According to optB88-vdW on rev-vdW-DF2 geometries, an ordered monolayer of the phosphonic acid C6H7O3P (R-PO(OH)2 → RPO3H* + ½ H2, R = phenyl) on bare WC(0001), ending in W (4.55 molecules per nm², 2 per cell) (remark: not checked against measurements) has an average reaction energy per adsorbate (uncoated surface and gas as reference, negative = favourable) of -3.59 eV. According to optB88-vdW on rev-vdW-DF2 geometries, an ordered monolayer of the sulfonic acid C8H18O3S (R-SO3H → RSO3* + ½ H2, R = octyl) on bare Au(111) (3.92 molecules per nm², 2 per cell) (remark: not checked against measurements; without the herringbone reconstruction) has an average reaction energy per adsorbate (uncoated surface and gas as reference, negative = favourable) of -1.04 eV. At the optB88-vdW on rev-vdW-DF2 geometries level, an ordered monolayer of the thiol C8H18S (R-SH → RS* + ½ H2, R = octyl) on bare Al(111) (4.15 molecules per nm², 2 per cell) (remark: not checked against measurements; a thicker slab binds a little more weakly) shows an average reaction energy per adsorbate (uncoated surface and gas as reference, negative = favourable) of -2.08 eV. At the r2SCAN+rVV10 on rev-vdW-DF2 geometries level, an ordered monolayer of the carboxylic acid C5H10O2 (R-COOH → RCOO* + ½ H2, R = butyl) on bare CoSi2(111), ending in a Si-Co-Si trilayer (2-molecule cell, 5.47 molecules/nm²) (remark: not checked against measurements; includes a rearrangement of the surface) shows an average reaction energy per adsorbate (uncoated surface and gas as reference, negative = favourable) of -1.29 eV. At the optB88-vdW on rev-vdW-DF2 geometries level, an ordered monolayer of the thiol C18H38S (R-SH → RS* + ½ H2, R = octadecyl) on clean Ru(0001) single-crystal surface (1-molecule cell, 3.97 molecules/nm²) (remark: not checked against measurements) shows an average reaction energy per adsorbate (uncoated surface and gas as reference, negative = favourable) of -4.19 eV. According to optB88-vdW on rev-vdW-DF2 geometries, an ordered monolayer of the phosphonic acid C8H19O3P (R-PO(OH)2 → RPO3* + H2, R = octyl) on clean Ni(111) single-crystal surface (1-molecule cell, 4.81 molecules/nm²) (remark: not checked against measurements) has an average reaction energy per adsorbate (uncoated surface and gas as reference, negative = favourable) of -1.71 eV. At the BEEF-vdW on rev-vdW-DF2 geometries level, an ordered monolayer of the thiol C4H10S (R-SH → RS* + H*, R = butyl, H* on a surface anion) on clean AlN(10-10) surface (2-molecule cell, 4.32 molecules/nm²) (remark: not checked against measurements) shows an average reaction energy per adsorbate (uncoated surface and gas as reference, negative = favourable) of -2.96 eV. According to optB88-vdW on rev-vdW-DF2 geometries, an ordered monolayer of the sulfonic acid C4H10O3S (R-SO3H → RSO3* + H*, R = butyl, H* on a surface anion) on clean rutile TiO2(110) (2-molecule cell, 5.23 molecules/nm²) (remark: not checked against measurements; sensitive to the slab's thickness; not every molecule is bonded to the surface; protons moved, so the layer isn't quite the equation's product) has an average reaction energy per adsorbate (uncoated surface and gas as reference, negative = favourable) of -2.00 eV. At the optB88-vdW on rev-vdW-DF2 geometries level, an ordered monolayer of the carboxylic acid C12H25NO2 (R-COOH → RCOO* + ½ H2, R = 11-aminoundecyl) on bare Ta(110) (3.72 molecules per nm², 2 per cell) (remark: not checked against measurements; a carboxylate has bent over, and binds through its carbon too) shows an average reaction energy per adsorbate (uncoated surface and gas as reference, negative = favourable) of -4.85 eV. At the r2SCAN+rVV10 on rev-vdW-DF2 geometries level, an ordered monolayer of the amine C4H11N (R-NH2 → RNH2*, R = butyl) on clean TiN(100) surface (1-molecule cell, 3.74 molecules/nm²) (remark: not checked against measurements) shows an average reaction energy per adsorbate (uncoated surface and gas as reference, negative = favourable) of -1.23 eV and a Φ_bare of 2.79 eV. According to optB88-vdW on rev-vdW-DF2 geometries, an ordered monolayer of the sulfonic acid C12H26O3S (R-SO3H → RSO3* + ½ H2, R = dodecyl) on clean Pt(111) single-crystal surface (1-molecule cell, 3.75 molecules/nm²) (remark: not checked against measurements) has an average reaction energy per adsorbate (uncoated surface and gas as reference, negative = favourable) of -1.89 eV. At the BEEF-vdW on rev-vdW-DF2 geometries level, an ordered monolayer of the amine C8H19N (R-NH2 → RNH2*, R = octyl) on clean GaN(10-10) surface (1-molecule cell, 3.04 molecules/nm²) (remark: not checked against measurements; protons moved, so the layer isn't quite the equation's product) shows an average reaction energy per adsorbate (uncoated surface and gas as reference, negative = favourable) of -2.31 eV. At the BEEF-vdW on rev-vdW-DF2 geometries level, an ordered monolayer of the alcohol C10H5F17O (R-OH → RO* + ½ H2, R = 1H,1H,2H,2H-perfluorodecyl) on clean Rh(111) single-crystal surface (2-molecule cell, 3.22 molecules/nm²) (remark: not checked against measurements) shows an average reaction energy per adsorbate (uncoated surface and gas as reference, negative = favourable) of -0.80 eV and a Φ_bare of 5.36 eV. At the BEEF-vdW on rev-vdW-DF2 geometries level, an ordered monolayer of the amine C18H39N (R-NH2 → RNH2*, R = octadecyl) on clean MgO(100) surface (2-molecule cell, 4.55 molecules/nm²) (remark: not checked against measurements) shows an average reaction energy per adsorbate (uncoated surface and gas as reference, negative = favourable) of -1.58 eV. At the BEEF-vdW on rev-vdW-DF2 geometries level, an ordered monolayer of the phosphonic acid C18H39O3P (R-PO(OH)2 → RPO3H* + ½ H2, R = octadecyl) on clean Nb(110) single-crystal surface (1-molecule cell, 4.34 molecules/nm²) (remark: not checked against measurements) shows an average reaction energy per adsorbate (uncoated surface and gas as reference, negative = favourable) of -3.70 eV and a Φ_bare of 4.68 eV. At the optB88-vdW on rev-vdW-DF2 geometries level, an ordered monolayer of the aminosilane C10H17NSi (O-H* + R-SiMe2(NMe2) → O-SiMe2R* + HNMe2, R = phenyl) on hydroxylated wurtzite ZnO(0001), with 5.6 bridging OH per nm² (2-molecule cell, 2.77 molecules/nm²) (remark: not checked against measurements; the polar slab has an unscreened field; includes a rearrangement of the surface) shows an average reaction energy per adsorbate (uncoated surface and gas as reference, negative = favourable) of -1.28 eV.